r2SCAN+U run on low-temperature tetragonal La2NiO4 finished: E_form = -3.04 eV/atom
r²SCAN run on ScCu3 [#221] finished: E_form = -0.02 eV/atom
r²SCAN run on β-silver gallium oxide finished: E_form = -1.33 eV/atom
r²SCAN run on Pt4Ge5 [Pnma] finished: E_form = -0.41 eV/atom
r²SCAN run on TiCr2In [#225] finished: E_form = 0.04 eV/atom
r²SCAN run on AlV14N15 [#166] finished: E_form = -1.35 eV/atom
r²SCAN run on SrCr3Ga5 [#156] finished: E_form = -0.24 eV/atom
r2SCAN+U run on MoF3 (molybdenum trifluoride) [#167] finished: E_form = -2.79 eV/atom
r²SCAN run on BiGeSbO6 [P312] finished: E_form = -1.61 eV/atom
r²SCAN run on Mg2HfV [#139] finished: E_form = 0.09 eV/atom
r2SCAN+rVV10 run on CO2 (carbon dioxide) [#166] finished: E_form = -1.37 eV/atom
r2SCAN+rVV10 run on ZrW2N4 [#12] finished: E_form = -0.86 eV/atom
r²SCAN run on BaGe2O4 [P-1] finished: E_form = -2.13 eV/atom
HSE06 run on CsTlMnCl6 [#216] finished: E_form = -1.29 eV/atom
r2SCAN+U run on YCuO3 [R-3c] finished: E_form = -2.24 eV/atom
r²SCAN run on IrZn4C3 [P1] finished: E_form = -0.10 eV/atom